Computed values

- Si3N4 (silicon nitride), thin film exposing the (0001) face, roughly 7 Å in thickness, outermost N sites occupied by Sb: HSE06@PBE theoretical VBM–CBM gap 2.31 eV
- Zn4SSeTe2 (Cm), (010) slab, 10.4 Å thick film: DFT (PBE) surface energy 0.24 J/m2
- HfTiS2Se2 (P2/m), 2D sheet, 1 layer thick: WC ionisation energy 5.56 eV
- PtNiGe2 (P21/m), (010) surface, 7.2 Å film: DFT (PBEsol) mean nearest-neighbour (NN) spacing 2.366 Å, distance between the top and bottom atomic planes of the slab 5.498 Å, shortest interatomic distance d_min 2.303 Å
- BiSbSe2Te (R3m), 2D sheet, 1 layer thick: HSE06@PBE E_vac − E_CBM 4.47 eV
- covellite copper(II) sulfide (P6_3/mmc), (0001) slab, 5.4 Å thick film: DFT (PBEsol) mean nearest-neighbour (NN) spacing 2.180 Å, distance between the top and bottom atomic planes of the slab 2.945 Å, shortest interatomic distance d_min 2.180 Å
- SnSi3Ge4 (P3m1), neutral silicon vacancy (next to 4 Si), pure-element reservoirs, 32-atom supercell: MACE-MPA-0 (machine-learned potential) formation enthalpy 2.15 eV
- P2TaNbO8 (Immm): DFT (PBEsol) density ρ 6.788 g/cm³, mean nearest-neighbour (NN) spacing 1.766 Å, a 5.352 Å, b 6.487 Å, cell length c 6.536 Å, mean separation ⟨d⟩ between tantalum and its 6 closest neighbors 2.085 Å